Computed values

With HSE06 hybrid DFT, we obtain for Mg₁₄CoCrO₁₆ (P4/mmm, tetragonal) a theoretical energy band gap of 0.00 eV. Calculations on C10H13AgO2S2 (P-1) with HSE06 hybrid DFT yield a theoretical energy band gap of 3.75 eV. With r2SCAN meta-GGA, we obtain for Ti₂Al (Cmcm, orthorhombic) a theoretical energy band gap of 0.00 eV. Calculations on NaLiPu2S4 (Cmcm) with HSE06 hybrid DFT yield a theoretical energy band gap of 2.00 eV. With HSE06 hybrid DFT, we obtain for SnSbS2Br (P21/m) a theoretical energy band gap of 1.69 eV. With HSE06 hybrid DFT, we obtain for Rb₂CdSnO₄ (I4̄, tetragonal) a theoretical energy band gap of 3.17 eV. With HSE06 hybrid DFT, we obtain for K₅MnCl₈ (Cmmm, orthorhombic) a theoretical energy band gap of 2.01 eV. Calculations on Ca₂(HF)₂(AsF₆)(HF₂)₂F (P4₃22, tetragonal) with r2SCAN meta-GGA yield a theoretical energy band gap of 6.44 eV.